Calculated properties

| Formula | Case | Functional | Remark | Result |
|---|---|---|---|---|
| methyl-terminated amorphous SiO2 with residual OH (2.8 Si-CH3 and 1.4 OH per nm²), a model of SiOCH | reaction OH* + toluidine → C7H8N* + H2O (toluidine = p-toluidine), in-plane cell area 1.45 nm² | optB88-vdW//r²SCAN+rVV10 | r2SCAN+rVV10 missed its lab check on barriers; one patch of a glass that a learned potential made; the slab may have a lower form | energy barrier with respect to the adsorbed state 2.00 eV; ETS relative to the separated reactants 0.73 eV |
| clean Mo(110) | reaction ZnEt2 → C4H9Zn* + H* (by C-H scission; ZnEt2 = diethylzinc) at a full inhibitor layer of aniline (bound by aniline → C6H6N* + ½ H2; 2.6 per nm²), in-plane cell area 1.54 nm² | optB88-vdW//r²SCAN+rVV10 | not checked against measurements; its electronic state is in doubt; the inhibitors move aside, over an unknown barrier | energy barrier with respect to the adsorbed state 2.38 eV |
| F-Si(100) surface (2×1, 1 F on each dimer atom) | etch step (*Si)2(*SiF)SiF + H2O(g) → (*Si)2(*SiF)Si(OH) + HF(g) (H2O replacing F), A_cell = 1.18 nm² | HSE06-D3(BJ)//r²SCAN+rVV10 with a CCSD(T) cluster correction | r2SCAN+rVV10 missed its lab check on barriers | reaction barrier measured from the adsorbed initial state 1.33 eV; TS energy relative to isolated reactants 0.81 eV; activation energy of the reverse reaction starting from the adsorbed products 0.97 eV |
| otherwise H-covered Si(001)-2×1 | reaction AsH3(g) → AsH2* + H* (dissociative adsorption) at the two atoms of one dimer (bare Ge and bare Ge), 2.36 nm² cell | ωB97M-V//r²SCAN+rVV10 | r2SCAN+rVV10 missed its lab check on barriers | activation energy with respect to the adsorbed reactant 0.89 eV; ETS relative to separated reactants 0.08 eV; reverse barrier height Eb,rev 2.21 eV |
| biaxially strained H-covered Ge(001)-(2×1), ε = −3.0% | reaction H* + H* → H2(g) (recombinative desorption) at neighbouring atoms of two dimers in one row (Ge-H and Ge-H), in-plane supercell area 2.41 nm² | HSE06-D3(BJ)//r²SCAN+rVV10 | r2SCAN+rVV10 missed its lab check on barriers | reaction barrier 1.70 eV; reverse reaction barrier relative to the adsorbed product state 0.02 eV; overall activation energy, largest rise from any state to a later one, with desorption included 1.70 eV |
| amorphous Al2O3 with 7.2 OH/nm² | reaction OctPO3H2 → C8H18O3P* + H* (by O-H scission; OctPO3H2 = octylphosphonic acid), in-plane cell area 2.22 nm² | optB88-vdW//r²SCAN+rVV10 | r2SCAN+rVV10 missed its lab check on barriers; includes a surface proton's move; one patch of a glass that a learned potential made; other bonds change too; the slab has a lower form | energy barrier with respect to the adsorbed state 0.70 eV |
| bare Ru(0001) | reaction AcOH → OAc* + H* (by O-H scission; AcOH = acetic acid), 1.01 nm² cell | optB88-vdW//r²SCAN+rVV10 | r2SCAN+rVV10 missed its lab check on barriers | energy barrier with respect to the adsorbed state 0.44 eV; ETS relative to the separated reactants -0.51 eV |
| amorphous Si3N4 with 4.3 NH2 and 4.3 NH per nm², carrying the product of Ru(dmbd)(CO)3 → Ru(dmbd)(CO)2* + CO | reaction Ru(dmbd)(CO)2* + H2 → Ru(dmbd)(CO)2(H2) (which leaves the surface), 1.16 nm² cell | HSE06-D3(BJ)//r²SCAN+rVV10 | not checked against measurements; its edge-sharing tetrahedra may be unusually reactive; one patch of a glass that a learned potential made; the slab has a lower form | energy barrier with respect to the adsorbed state 1.09 eV; ETS relative to the separated reactants 1.00 eV; energy change of reaction from isolated reactants to adsorbed products 0.29 eV; reaction energy between isolated reactants and isolated products 1.04 eV; by-product desorption energy 0.75 eV |
| bare W(110) | reaction Hf(OiPr)4 → C12H27HfO4* + H* (by C-H scission; Hf(OiPr)4 = tetraisopropoxohafnium), 1.48 nm² cell | rev-vdW-DF2//r²SCAN+rVV10 | r2SCAN+rVV10 missed its lab check on barriers | energy barrier with respect to the adsorbed state 0.62 eV; ETS relative to the separated reactants -2.77 eV |
| amorphous HfO2 with 6.7 OH/nm² | reaction [C6H6N]* + Hf(OtBu)4 → OtBu* + [C6H6N]Hf(OtBu)3 (Hf(OtBu)4 = tetrakis(tert-butoxo)hafnium) at a full inhibitor layer of aniline (bound by aniline + OH* → C6H6N* + H2O; 4.2 per nm²), less one molecule per cell,, in-plane cell area 1.19 nm² | optB88-vdW//r²SCAN+rVV10 | not checked against measurements; an unconfirmed saddle; crowded by its periodic images; one patch of a glass that a learned potential made | energy barrier with respect to the adsorbed state 1.89 eV |
| Si(001)-(2×1):H with one Sn atom at the nearest non-bonded equivalent top-layer site to the reaction site | reaction H* + H* → H2(g) (recombinative desorption) at the two atoms of one dimer (Si-H and Si-H), in-plane supercell area 2.36 nm² | rev-vdW-DF2//r²SCAN+rVV10 | r2SCAN+rVV10 missed its lab check on barriers | reaction barrier 2.51 eV; reverse reaction barrier relative to the adsorbed product state 0.63 eV |
| otherwise clean Si(001)-2x1, the first atom's dimer partner being one Sb atom | reaction Cl* + H* → HCl(g) (recombinative desorption) at neighbouring atoms of two dimers in one row (Si-Cl and Si-H), in-plane supercell area 2.36 nm² | HSE06-D3(BJ)//r²SCAN+rVV10 | r2SCAN+rVV10 missed its lab check on barriers; the saddle may be that of another motion | reaction barrier 2.66 eV; reverse reaction barrier measured from an intermediate 0.16 eV; overall activation energy, largest rise from any state to a later one, with desorption included 2.94 eV |
| otherwise clean Ge0.875Sn0.125(001)-2×1, strained to the lattice of Ge (−1.9%) | reaction H* + H* → H2(g) (recombinative desorption) at neighbouring atoms of two dimers in one row (Ge-H and Ge-H), 2.56 nm² cell | HSE06-D3(BJ)//r²SCAN+rVV10 | r2SCAN+rVV10 missed its lab check on barriers; a state with two lone dangling bonds may have a lower, spin-polarized form; one random arrangement of the alloy | reaction barrier 1.41 eV; reverse reaction barrier relative to the adsorbed product state 0.51 eV |
| 4H-polytype SiC(0001) otherwise covered by H | reaction N2(g) → N2* (addition to dangling bonds; one N atom bonds to each site) at two neighbouring top atoms (bare Si and bare Si), in-plane supercell area 0.98 nm² | rev-vdW-DF2//r²SCAN+rVV10 | r2SCAN+rVV10 missed its lab check on barriers; a spin crossing wasn't calculated; its electronic state is in doubt | activation energy with respect to the adsorbed reactant 0.11 eV; ETS relative to separated reactants -0.17 eV; reverse barrier height Eb,rev 0.63 eV; effective energy barrier (largest climb from any state to any later state on the path) 0.19 eV |
| bare rutile TiO2(110) | etch step *TiBr + HBr(g) → *TiBr-Br + H (on 1 O) (HBr splitting its H-Br bond; once the site has reacted with 1 HBr), 1.15 nm² cell | r²SCAN+rVV10 | not checked against measurements; a barrierless path may exist; a higher saddle may lie on the way; a lower path may exist; sensitive to the slab's thickness; the saddle covers only a later part of the step | reaction barrier with respect to the adsorbed reactant 0.18 eV; transition state energy with respect to the separated reactants -0.17 eV; overall activation barrier (maximum energy increase from any state to a subsequent one) 0.18 eV |